With LDA, we obtain for wulfenite (PbMoO4) (space group I41/a) a theoretical band gap of 2.40 eV.

Calculations on Al2PSb (space group P-4m2) (+0.75% uniaxial strain along [001]) with PBEsol yield a C13 of 49.24 GPa, a C33 of 101.6 GPa, a C44 of 44.83 GPa, a strain energy Es of 0.289 meV/atom, a tension-positive uniaxial stress of 0.511 GPa and a Poisson's ratio νH in the Hill approximation of 0.271.

With PBEsol, we obtain for body-centered tetragonal In a mean density of states in a window of roughly ±0.4 eV centred on EF of 0.426 states/eV per atom.

Calculations on ZrWN (space group P3m1) with PBEsol yield an orientationally averaged ρλ figure of merit of 13.35 10⁻¹⁶ Ω m², a resistivity–mean free path product in the basal plane of 13.78 10⁻¹⁶ Ω m², a product of resistivity and electron mean free path along the c direction of 12.58 10⁻¹⁶ Ω m², a Poisson's ratio νH in the Hill approximation of 0.284, an isotropic aggregate VP of 5.950 km/s and a polycrystalline transverse sound velocity of 3.265 km/s.